Formula, Space group, Functional, Result
Sr3In9Ga2, Immm, r2SCAN, 5s orbital population per In atom (occupied states) 1.2; band center ε_5s − EF of occupied In states -5.57 eV; 5p orbital population per In atom (occupied states) 2.2; band center ε_5p − EF of occupied In states -2.91 eV; 4s orbital population per Ga atom (occupied states) 1.4; band center ε_4s − EF of occupied Ga states -5.41 eV
BaSr2Pt9, R-3m, r2SCAN, unscreened Drude plasma frequency ħω_p 3.18 eV; lowest bare plasma energy over all polarisations 2.21 eV; lowest plasmon energy 22.23 eV; plasmonic quality factor −ε1/ε2 at 633 nm 0.23; total solar absorptance of an opaque surface 39 %; light transmittance τv of a 10 nm layer 21 %